{"formula": "Cu1 Pd2 Sc3", "sg": "P4/mmm", "xc": "SG4", "V/N [Å3/atom]": 17.3}